When As4S3 (P213) (temperature: 600, bands: hse06, doping: 21) is calculated with Boltzmann transport at a constant relaxation time (r2SCAN's bands fitted to HSE06's, with spin-orbit coupling), the p-type Seebeck coefficient S (CRTA, p = 10²¹ cm⁻³, T = 600 K) is 179 μV/K, the hole transport effective mass at 600 K and a carrier density of 10²¹ cm⁻³ is 13.36 m₀, the complexity factor N_v*K* for p-type doping of 10²¹ carriers/cm³ at 600 K is 0.2, the (S²σ)_max for hole doping (CRTA, τ = 10 fs, T = 600 K) is 6.8 μW/(cm K²), the peak thermoelectric power factor (PF) for holes along the most favourable axis at 600 K with a constant relaxation time of 10 fs is 6.8 μW/(cm K²) and the p-type power factor anisotropy at 600 K (best-axis peak over worst-axis value at the same doping) is 1.0.